{"formula": "perovskite YGaO3", "case": "hafnium atom occupying an yttrium lattice site (HfY), 1/8 substitution", "xc": "DFT-PBEsol", "computed widest band gap in the vicinity of the Fermi level [eV]": 3.722, "computed gap between the highest occupied and lowest unoccupied levels [eV]": 0.000}
{"formula": "B11 TiAg", "sg": "P4/nmm", "case": "Na substituting for Ti, 1 in 16", "xc": "DFT-r2SCAN", "ΔE_sub [eV]": 2.56}
{"formula": "(001)-oriented AuCu2 surface", "sg": "I41/amd", "case": "11.5 Å thick film", "xc": "HISS", "remark": "doubtful: it includes the strain energy of another functional's geometry", "surface formation energy [J/m²]": 1.10}
{"formula": "Fe16InGa", "sg": "C2/m", "xc": "HISS", "computed band gap [eV]": 0.00}
{"formula": "GaAl3As4", "sg": "P3m1", "case": "tin atom occupying a gallium lattice site (SnGa) (site 2 of 2), 12.5% Sn doping", "experimental value": "undoped Ga0.25Al0.75As (alloy, F-43m): band gap = 2.0 eV (300 K, indirect, Schottky barrier photoresponse)", "xc": "DFT-r2SCAN", "computed widest band gap in the vicinity of the Fermi level [eV]": 1.049, "computed gap between the highest occupied and lowest unoccupied levels [eV]": 0.000}
{"formula": "(101)-oriented rutile MgF2 surface", "case": "12.8 Å thick film", "xc": "DFT-HSE06", "IP [eV]": 9.94}
{"formula": "(001)-oriented LaIr4B4 surface", "sg": "P42/n", "case": "7.9 Å thick film", "xc": "MS0", "computed band gap [eV]": 0.00}
{"formula": "ZnCdSn2O6", "sg": "R3", "xc": "MACE-MPA-0 (machine-learned potential)", "bulk modulus B [GPa]": 161}